First-principles data

PET-OMat-S (machine-learned potential) run on Ga2AlP3 (gallium aluminum phosphide) [No. 20] finished: directionally averaged lattice thermal conductivity κ_L at 300 K = 37.55 W m⁻¹ K⁻¹, κ_l,avg (300 K, no isotope scattering) = 38.25 W m⁻¹ K⁻¹
DFT (PBEsol) run on ordered BaZn2AlSi0.5Ge0.5 [No. 38], -2.25% [001] uniaxial strain, lateral dimensions fixed finished: softest optical mode frequency at q = 0 (negative if unstable) = 51.60 cm⁻¹
DFT (PBEsol) run on VNbWC3 (vanadium niobium tungsten carbide) [No. 107], +1% uniaxial deformation along [100] (remark: without LO-TO splitting) finished: ω_max(Γ) = 750 cm⁻¹
r2SCAN meta-GGA run on HfRhCo4 [F-43m], on the lattice of NbRhCo4 finished: mean nearest-neighbor separation = 2.495 Å, mean Hf-site bond distance (CN = 16) = 2.797 Å
r2SCAN+rVV10 run on AuTlI3Br [Cc] finished: average volume per atom = 37.7 Å³/atom
HSE06 hybrid DFT run on Cu3AsS4 [No. 121], +1% uniaxial deformation along [100] finished: energy difference ΔE with respect to the unstrained lattice = 0.329 meV atom⁻¹, σ (uniaxial, tension positive) = 0.579 GPa
r2SCAN+SOC run on MoPt [Pmma], -1.6% biaxial strain in the (010) plane finished: density of states within about 0.2 eV of the Fermi energy = 0.696 states/eV per atom, average v_F = 3.616 10⁵ m/s, energy difference ΔE with respect to the unstrained lattice = 15.46 meV atom⁻¹, average in-plane stress (tensile positive) = -10.14 GPa
r2SCAN meta-GGA run on CuSnAs2 [I-42d] finished: average volume per atom = 23.8 Å³/atom
DFT-LDA run on Cr2Mn3Al intermetallic [No. 123] finished: formation enthalpy = -0.17 eV per atom
HSE06 hybrid DFT run on Ag2GeCdCl6 [R3] finished: formation enthalpy = -0.83 eV per atom
PET-MAD-S 1.6 (machine-learned potential) run on CaAuMgSi2 (calcium gold magnesium silicide) [No. 119] finished: average volume per atom = 19.4 Å³/atom
GW (G0W0@r2SCAN) run on Na3HF2 [No. 71], +0.8% uniaxial deformation along [001] finished: calculated lowest direct band-gap energy E_dir = 9.271 eV
SevenNet-l3i5 (machine-learned potential) run on Sc2La3P4As [No. 71] finished: average volume per atom = 24.5 Å³/atom
HSE06 hybrid DFT run on Ta5V intermetallic [No. 123], +3% [110] uniaxial strain, lateral dimensions fixed finished: softest optical mode frequency at q = 0 (negative if unstable) = 41.46 cm⁻¹
BEEF-vdW run on MoCu3Al2 intermetallic [No. 123] (remark: without LO-TO splitting) finished: ω_max(Γ) = 285 cm⁻¹
PET-OMat-S (machine-learned potential) run on Zr2TiNbN4 (zirconium titanium niobium nitride) [No. 156] finished: elastic stiffness c44 = 77.91 GPa, ν_H = 0.293, polycrystalline longitudinal sound velocity = 7.630 km s⁻¹, transverse wave speed c_T in a polycrystalline solid = 4.127 km s⁻¹, Debye temperature derived from elastic moduli = 613.0 K
GW (G0W0@r2SCAN) run on NaMgSb (sodium magnesium antimonide) [No. 129] finished: calculated band-gap energy = 1.97 eV
HSE06 hybrid DFT run on ordered CsCl0.25Br0.75 [No. 221], keeping the Fr4ClBr3 lattice finished: calculated lowest direct band-gap energy E_dir = 5.401 eV
HISS run on ZrV2S5Te [No. 156] finished: calculated band-gap energy = 0.00 eV
HISS run on MoN2F4 [No. 2] finished: maximum local spin moment = 1.236 Bohr magnetons
r2SCAN+rVV10 run on ordered KTa0.5Nb0.5O3 [No. 44], +2% equibiaxial strain in (010), other strain components zero finished: calculated lowest direct band-gap energy E_dir = 2.738 eV
r2SCAN meta-GGA run on Rb2H2S [No. 15] (remark: doubtful) finished: hole eff. mass (directional harmonic avg.) = 3.178 m₀
vdW-DF-cx run on W2IrRu intermetallic [No. 139] (remark: without LO-TO splitting) finished: ω_max(Γ) = 206 cm⁻¹
DFT (PBEsol) run on CdS (cadmium sulfide) [No. 136] finished: elastic stiffness c33 = 97.35 GPa, elastic stiffness c44 = 13.31 GPa, ν_H = 0.398, polycrystalline longitudinal sound velocity = 3.974 km s⁻¹, transverse wave speed c_T in a polycrystalline solid = 1.638 km s⁻¹, Debye temperature derived from elastic moduli = 186.0 K; vs expt.: CdS (P63mc): longitudinal speed of sound = 4.5 km/s (single crystal, 300 K, piezoelectrically active mode), transverse speed of sound = 1.76 km/s; CdS (hexagonal, P63mc): Poisson's ratio = 0.38 (polycrystal, 293 K); CdS (wurtzite, P63mc): Debye temperature = 220 K